Task: estimate the DFT-r2SCAN result for the Mn_Al-H_i pair in cubic aluminium (Fm-3m, #225) (108-atom host supercell).
Answer: Mn–H distance in the lowest-energy configuration found 1.73 Å

Q: What does ωB97X-D3(BJ) give for gaseous MnH(CO)3 (name: tricarbonylhydridomanganese) (remark: a ground state's spin is unsure)?
A: The Mn–H distance is 1.604 Å, the minimum Mn–C distance between central atom and ligand is 1.857 Å, the center-to-ligand d<sub>max</sub>(Mn–C) is 1.947 Å, the min ∠C-Mn-C is 98 °, the ∠(C–Mn–C)_max is 162 ° and the smallest C–Mn–H valence angle is 81 °.

Q: What does ωB97X-D3(BJ) give for gaseous MnH(CO)2⁻ (quartet, anion of: dicarbonylhydridomanganese)?
A: The Mn–H distance is 1.718 Å, the center-to-ligand Mn-C separation is 1.918 Å, the angle subtended at Mn by two C atoms is 75 ° and the C–Mn–H interatomic angle is 143 °.

Q: What does ωB97X-D3(BJ) give for gaseous MnH2⁻ (quintet, anion of: manganese dihydride)?
A: The center-to-ligand Mn-H separation is 1.701 Å and the angle subtended at Mn by two H atoms is 180 °.

Q: What does ωB97X-D3(BJ) give for gaseous MnH(CO) (name: carbonylhydridomanganese)?
A: The Mn–H distance is 1.677 Å, the Mn–C distance is 1.956 Å and the C–Mn–H interatomic angle is 180 °.